Computed values

| Formula | Case | Functional | Remark | Proportion of the band due to the named motion [%] |
|---|---|---|---|---|
| α-cristobalite SiO2(101) surface with 4.9 single silanol groups per nm² | band of the torsion of OH bonded to Si (the lower in wavenumber of 2 such; one mode per cell) at the reacting site after the step O-SiMe3* + SiH2(NEt2)2 → O-SiH2(NEt2)* + SiMe3(NEt2) (earlier: SiMe3(NMe2) binds at O-H and loses NMe2 as HNMe2), supercell cross-section 1.6 nm² | r2SCAN+rVV10 | the product may have lower forms | 51 |